compound; symmetry; method; calculated E_gap [eV]
Lu2ScAuO6; P-1; revPBE0; 4.3